Simulation summary

film of Sr₃Co on ZrO₂ by r2SCAN meta-GGA (remark: a learned potential made the glass) → work function Φ of the detached electrode 2.677 eV
I-42d CuAlTe₂(001)/Pbam PbZrO₃(001) stack by r²SCAN+rVV10 → work of separation (WoS) 0.35 J m-2, shortest interatomic distance across the interface 2.83 Å, interface dipole (ID) 0.13 eV
ScPt–SiGe(001) interface by r²SCAN with HSE06 band edges (remark: this method failed its lab check) → electron barrier height 0.38 eV, hole barrier height 0.66 eV
Fm-3m PbSe(110)/I-42d CuAlS₂(110) stack by r²SCAN+rVV10 → work of separation (WoS) 0.65 J m-2, shortest interatomic distance across the interface 2.42 Å, interface dipole (ID) -1.23 eV
P4/mmm TiAl(101)/P2₁/c Mg₃P₂O₈(011) stack by r²SCAN+rVV10 (remark: this method failed a lab check: work of separation) → work of separation (WoS) 0.86 J m-2
Cmcm NbB(111)/Fd-3m LaRh₂(110) stack by r²SCAN+rVV10 → work of separation (WoS) 4.53 J m-2, shortest interatomic distance across the interface 2.14 Å, interfacial contact potential 0.39 eV
junction between GaAsP (P fraction 0.625) and Al₀.₃₁₂₅Ga₀.₆₈₇₅As₀.₁₈₇₅P₀.₈₁₂₅ grown on GaP(001) by HSE06 + spin-orbit coupling → conduction-band edge of Al₀.₃₁₂₅Ga₀.₆₈₇₅As₀.₁₈₇₅P₀.₈₁₂₅ above that of GaAs₀.₃₇₅P₀.₆₂₅ -0.184 eV, valence-band edge of GaAs₀.₃₇₅P₀.₆₂₅ above that of Al₀.₃₁₂₅Ga₀.₆₈₇₅As₀.₁₈₇₅P₀.₈₁₂₅ 0.340 eV, computed band gap Eg of GaAs₀.₃₇₅P₀.₆₂₅ 1.890 eV, computed band gap Eg of Al₀.₃₁₂₅Ga₀.₆₈₇₅As₀.₁₈₇₅P₀.₈₁₂₅ 2.045 eV
In0.25Al0.75As0.375Sb0.625/InAs on InAs(001) by HSE06 + spin-orbit coupling → conduction-band edge of InAs above that of In₀.₂₅Al₀.₇₅As₀.₃₇₅Sb₀.₆₂₅ -1.275 eV, valence-band edge of In₀.₂₅Al₀.₇₅As₀.₃₇₅Sb₀.₆₂₅ above that of InAs 0.139 eV, computed band gap Eg of In₀.₂₅Al₀.₇₅As₀.₃₇₅Sb₀.₆₂₅ 1.436 eV, computed band gap Eg of InAs 0.300 eV
P6₃/mmc Pr(0001)/P6₃/mmc Sm(0001) stack by r²SCAN+rVV10 → work of separation (WoS) 2.16 J m-2, shortest interatomic distance across the interface 3.61 Å, interfacial contact potential 0.05 eV
film of crystalline Nb₃YN₄ on ZrO₂, with 7 O/nm² at the interface by r²SCAN with HSE06 band edges (remark: a learned potential made the glass; doubtful) → hole barrier height 3.243 eV
Hf₀.₇B₀.₃O₁.₈₅ in contact with GaN by r²SCAN with hybrid band edges (remark: a learned potential made the glass; this method failed a lab check: barrier for electrons) → conduction-band edge of Hf₀.₇B₀.₃O₁.₈₅ above that of GaN 2.533 eV
Fd-3m MgAl₂O₄(110)/Fddd Ag₂SeO₄(011) stack by r²SCAN+rVV10 → work of separation (WoS) 1.42 J m-2, shortest interatomic distance across the interface 1.89 Å, interface dipole (ID) 1.13 eV